At the HISS level, O at an interstitial site near the interface between (11-20)-oriented 4H-SiC and its SiO2 overlayer (host a-SiO2, depth from interface 1: 0.8 Å, bonded neighbors: 2 Si at q = +1, 2 Si at q = -2) (remark: one site in one model; shallow levels aren't counted; its rebonding leaves an atom further out short of a bond; the defect moves or rebonds away from this site; a charge may be bound only by the small cell; its depth differs with its charge) shows a stable charge with the Fermi level at the VBM of 4H-SiC of 1 e and a stable charge with the Fermi level at the CBM of 4H-SiC of -2 e.